DFT results

* gaseous Ni(EtCp)(OH), name: (ethylcyclopentadienyl)(hydroxo)nickel: ωB97X-D3(BJ) zero-point energy 4.191 eV
* gaseous Ni(MeCp)(allyl), name: (allyl)(methylcyclopentadienyl)nickel: ωB97X-D3(BJ) zero-point energy 5.004 eV
* gaseous COCl2⁺, doublet, cation of: carbonyl chloride: ωB97X-D3(BJ) zero-point energy 0.261 eV
* gaseous Si(OH)(OEt)3, name: triethoxy(hydroxy)silane: ωB97X-D3(BJ) zero-point energy 6.283 eV
* gaseous RhMe(CO), name: carbonyl(methyl)rhodium: ωB97X-D3(BJ) zero-point energy 1.191 eV, lowest harmonic wavenumber 75 cm-1, highest harmonic wavenumber 3147 cm-1
* gaseous WOI2⁺, doublet, cation of: diiodooxotungsten: ωB97X-D3(BJ) zero-point energy 0.126 eV
* gaseous SiH(OSiH3)⁺, doublet, cation of: hydrido(siloxo)silicon: ωB97X-D3(BJ) zero-point energy 0.997 eV, lowest harmonic wavenumber 60 cm-1, highest harmonic wavenumber 2348 cm-1
* gaseous RhClBr, name: bromochlororhodium: ωB97X-D3(BJ) zero-point energy 0.049 eV
* gaseous TaS2⁻, singlet, anion of: tantalum disulfide: ωB97X-D3(BJ) zero-point energy 0.070 eV
* gaseous Sb(OH)2, name: dihydroxoantimony: ωB97X-D3(BJ) zero-point energy 0.698 eV, lowest harmonic wavenumber 75 cm-1, highest harmonic wavenumber 3872 cm-1
* gaseous GaCl2(NC4H8)⁺, doublet, cation of: dichloro(pyrrolidino)gallium: ωB97X-D3(BJ) zero-point energy 3.301 eV
* gaseous PO2H, name: hydridodioxophosphorus: ωB97X-D3(BJ) zero-point energy 0.456 eV